DFT results

Al(C<sub>2</sub>H<sub>5</sub>)I<sub>2</sub>* fragmentation step giving AlI<sub>2</sub>* + C<sub>2</sub>H<sub>5</sub>* on an Al<sub>3</sub>Sc(111) slab with an Al/Sc mixed termination; harmonic transition-state theory on r2SCAN+rVV10//rev-vdW-DF2 (remark: the same calculation in rev-vdW-DF2 missed its lab check on barriers); log10 of the rate constant of the forward reaction in s⁻¹ at 200 °C 0.8; log10 of the rate constant of the forward reaction in s⁻¹ at 300 °C 2.8; log10 of the rate constant of the forward reaction in s⁻¹ at 400 °C 4.2; log₁₀(k_−1/s⁻¹), reverse step, per site with θ = 1 for each reacting adsorbate, T = 300 °C 6.9; log10 γ at 300 °C, γ = reaction probability per gas-surface collision 0.0
*CH<sub>2</sub>CH(CH)O → *CH<sub>2</sub>CH(C)O + *H over Mo(321); harmonic transition-state theory on RPBE//rev-vdW-DF2; log10 of the rate constant of the forward reaction in s⁻¹ at 200 °C 13.0; log10 of the rate constant of the forward reaction in s⁻¹ at 300 °C 13.1; log10 of the rate constant of the forward reaction in s⁻¹ at 400 °C 13.1; log₁₀(k_−1/s⁻¹), reverse step, per site with θ = 1 for each reacting adsorbate, T = 300 °C 3.4